First-principles data

3R-Nb₂CS₂, structure optimized with r2SCAN by HSE06 (remark: without dispersion, so weakly bound layers or chains may lie too far apart) -> ballistic conductance per area (across the (0001) plane) 0.108 ×10¹⁵ S/m², ballistic conductance per area (across the (10-10) plane) 0.485 ×10¹⁵ S/m², ballistic conductance per area (across the (11-20) plane) 0.490 ×10¹⁵ S/m², ballistic conductance per area (across the (10-11) plane) 0.483 ×10¹⁵ S/m²
the gas-phase dissociative ionization e⁻ + Mo(CO)2(N2) → Mo(CO)(N2) + CO⁺ + 2 e⁻ by ωB97M-V//ωB97X-D3(BJ) (remark: not checked against measurements; a ground state's spin is unsure) -> thermochemical threshold energy at 0 K 16.27 eV
am-SiO₂ with a surface OH concentration of 4.1 per nm², N atom (in C4H12NSi; bonded to 2 C and Si; accepting an H bond from O) of the adsorbed product of the step O-H* + SiMe2(NMe2)2 → O-SiMe2(NMe2)* + HNMe2, coverage 0.69 × 10¹⁴ cm⁻² by HSE06 ΔSCF on r2SCAN+rVV10 geometries (remark: not checked against measurements; one small patch, and a learned potential made the glass; the surface is metastable, as it has a lower form; the product may have lower forms) -> core-level N 1s binding-energy shift (relative to N bonded to 2 C and Si in gaseous SiMe2(NMe2)2) 0.98 eV
wz-AlN with a cation-site B concentration of 25%, no applied stress, one quasirandom Al₃₆B₁₂N₄₈ supercell, single-domain homogeneous reversal by way of the h-BN-type structure by HSE06 on r2SCAN+rVV10 geometries -> theoretical band gap (at the transition state) 4.4 eV